formula; symmetry; case; method; remark; result
Ba1 Ga3 Zn1; No. 107; -; PBEsol; -; "electronic DOS in a window of about ±0.2 eV centered on the Fermi energy 0.383 states/eV per atom; G_Hill 35.24 GPa; E_VRH 86.94 GPa; C11 91.93 GPa; C12 26.52 GPa; C13 40.90 GPa"
VPt; P4/mmm; -; vdW-DF2; -; "electronic DOS in a window of about ±0.2 eV centered on the Fermi energy 0.932 states/eV per atom; mean Fermi speed 3.702 10⁵ m/s"
B2 Rh3 Sc1; No. 191; at the lattice parameters of YRh3B2; PBEsol+SOC; -; electronic DOS in a window of about ±0.2 eV centered on the Fermi energy 0.422 states/eV per atom
Au1 Ni2 Sn1; No. 225; -; rSCAN; -; "electronic DOS in a window of about ±0.2 eV centered on the Fermi energy 0.503 states/eV per atom; mean Fermi speed 7.026 10⁵ m/s"
Al1 Ru7; No. 225; -; optB88-vdW; doubtful; electronic DOS in a window of about ±0.2 eV centered on the Fermi energy 1.206 states/eV per atom
LaYNi4In2; P-6m2; -; r2SCAN+rVV10+SOC; -; electronic DOS in a window of about ±0.2 eV centered on the Fermi energy 0.573 states/eV per atom
HfSeTe; P3m1; at 3 GPa; rVV10; -; electronic DOS in a window of about ±0.2 eV centered on the Fermi energy 0.258 states/eV per atom
Ga2 Mg1 Zn2; No. 139; -; HSE06; -; electronic DOS in a window of about ±0.2 eV centered on the Fermi energy 0.243 states/eV per atom